Ge2BiSbSe5 [Cm], +0.5% uniaxial deformation along [100]
functional: DFT-r2SCAN
volume: 27.7 Å3/atom

Hf2NbSe2Te4 [P3m1], +1% uniaxial strain along [11-20]
functional: DFT (LDA)
volume: 25.5 Å3/atom

Cr3Si-type Ta3Pt
functional: DFT-PBEsol
volume: 16.9 Å3/atom

Sc4Au3In [R-3m], external pressure of 1.5 GPa
functional: rMS-RPBEl
volume: 20.0 Å3/atom

LiSbTe2 [P4mm]
functional: DFT-HSE06
volume: 29.0 Å3/atom

SrRhGeSi2 [I4mm]
functional: LDA+SOC
volume: 18.1 Å3/atom

Rb2HgGeSe4 [I-42m], -1% (100) biaxial strain
functional: DFT-PBEsol
volume: 28.5 Å3/atom

Sn2PtS3Se3 [Cm], external pressure of 3 GPa
functional: r2SCAN+rVV10
volume: 21.4 Å3/atom

CdZnSi2SbP3 [P1], external pressure of 8 GPa
functional: DFT-r2SCAN
volume: 20.2 Å3/atom

Nb3Ru4Cu [I4/mmm]
functional: DFT-r2SCAN
volume: 15.0 Å3/atom

BeCdSSe [Pmm2]
functional: DFT (LDA)
volume: 19.8 Å3/atom

CaLiAuAl [Cmc21]
functional: DFT-r2SCAN
volume: 21.2 Å3/atom

TaWTi2C4 [Pmm2]
functional: r2SCAN-L
volume: 11.0 Å3/atom

TiCuAl2 [P4/mmm]
functional: mBEEF
volume: 14.4 Å3/atom

Ba4CaSe5 [R-3m]
functional: PET-MAD-S 1.6 (machine-learned potential)
volume: 34.3 Å3/atom

LiPdP [F-43m]
functional: DFT-HSE06
volume: 14.6 Å3/atom